## chalcopyrite AgInSe2 (space group I-42d)
an optimally tuned hybrid (PBE-based) results
optimally tuned αSR: 30.9 %
spread of the Wannier function used for tuning: 2.49 Å²

## Ta3YO9 (space group P2_1)
an optimally tuned hybrid (PBE-based) results
optimally tuned αSR: 23.1 %
spread of the Wannier function used for tuning: 1.16 Å²

## Y2Ba2O5 (space group C2/m)
an optimally tuned hybrid (PBE-based) results
optimally tuned αSR: 23.4 %
spread of the Wannier function used for tuning: 1.79 Å²

## PaSbO5 (space group C2/c)
an optimally tuned hybrid (PBE-based) results
optimally tuned αSR: 25.5 %
spread of the Wannier function used for tuning: 0.99 Å²

## triclinic CaGe2O5
an optimally tuned hybrid (PBE-based) results
optimally tuned αSR: 27.7 %
spread of the Wannier function used for tuning: 0.88 Å²

## Cu2InAlS4 (space group I-4)
an optimally tuned hybrid (PBE-based) results
optimally tuned αSR: 25.2 %
spread of the Wannier function used for tuning: 3.57 Å²

## chalcopyrite copper aluminum diselenide (space group I-42d)
an optimally tuned hybrid (PBE-based) results
optimally tuned αSR: 27.4 %
spread of the Wannier function used for tuning: 3.53 Å²

## anti-K2NiF4-type Ca4As2O
an optimally tuned hybrid (PBE-based) results
optimally tuned αSR: 31.8 %
spread of the Wannier function used for tuning: 3.17 Å²